DFT results

When p-type carriers in Ag2HgSiSe3S (space group Cm) is calculated with HSE06 + SOC, the peak relaxation-time-normalized power factor at room temperature is 9.1 ×10¹⁰ W/(m K² s), the peak relaxation-time-normalized power factor at 600 K is 26 ×10¹⁰ W/(m K² s) and the peak relaxation-time-normalized power factor at 900 K is 42 ×10¹⁰ W/(m K² s).